DFT results

When KAlSiO4 (I-4) (-1.5% biaxial strain in the (001) plane) is calculated with optB88-vdW, the mean electron mass is 0.50 m_e.

We ran rVV10 on C8H6O4S2W (P-1) (at 3 gigapascals) (remark: doubtful: the cell isn't fully relaxed) and found that its mean electron mass is 3.41 m_e.

We ran r²SCAN on Mg2Zn4Se5Te (Cm) ((100)-plane biaxial strain: +2%, cell clamped out of plane) and found that its mean electron mass is 0.15 m_e.

We ran LDA on PbZnTe2 (R3m) (biaxially strained by -1% in the (0001) plane) and found that its mean electron mass is 0.27 m_e.

We ran GGA-PBEsol on Ga4AlP3Sb2 (Imm2) and found that its mean electron mass is 0.13 m_e.

When C12H12Cl4N2Ni (P-1) is calculated with rVV10, the mean electron mass is 0.99 m_e.

When BaF2 (P6_3/mmc) (at 4 gigapascals) is calculated with r²SCAN, the mean electron mass is 0.58 m_e.

When CdZn4S2Se3 (R3m) is calculated with r²SCAN, the mean electron mass is 0.14 m_e.

When Li3CuCl4 (R3m) is calculated with WC, the mean electron mass is 0.43 m_e.

When InF (Fm-3m) is calculated with LDA, the mean electron mass is 0.10 m_e.

We ran LAK on BeAs2 (C2/c) (biaxially strained by -0.8% in the (001) plane) (remark: doubtful) and found that its mean electron mass is 0.41 m_e.

We ran r²SCAN on MnAl2HfO6 (R3) (remark: not the ground state) and found that its mean electron mass is 0.55 m_e.

When KPN2 (Fd-3m) is calculated with mBEEF, the mean electron mass is 0.49 m_e.

We ran rVV10 on C6H12Se2 (P-1) and found that its mean electron mass is 2.53 m_e.

We ran HSE on AlGaS2Se (Cm) and found that its mean electron mass is 0.27 m_e.

We ran N12 on InScN2 (P3m1) and found that its mean electron mass is 0.15 m_e.

When RaAs2O6 (P-31m) (+2.4% [1-100] uniaxial strain) is calculated with GGA-PBEsol, the mean electron mass is 0.40 m_e.

We ran GGA-PBEsol on K2MoOCl5 (I4mm) (remark: doubtful) and found that its mean electron mass is 1.62 m_e.

We ran HLE17 on a free-standing 2D crystal of NbSe2Cl2 (uniaxial strain of -1% in the sheet plane, transverse to the shortest primitive vector) and found that its mean electron mass is 1.29 m_e.

We ran r²SCAN+D3(BJ) on C5H5NO3S (P2_1/c) (at 4 gigapascals) and found that its mean electron mass is 1.70 m_e.

We ran HSE06+D3(BJ) on C11H17NO3 (P1) (+0.75% [001] uniaxial strain) (remark: doubtful) and found that its mean electron mass is 4.25 m_e.

When BaAl2PbO6 (R-3) is calculated with r²SCAN, the mean electron mass is 0.51 m_e.

When C10H10O4Te2 (P-1) (at 0.5 gigapascals) is calculated with rVV10 (remark: doubtful), the mean electron mass is 1.61 m_e.

When CsH (Pm-3m) (biaxially strained by +2% in the (111) plane) is calculated with GGA-PBEsol, the mean electron mass is 0.38 m_e.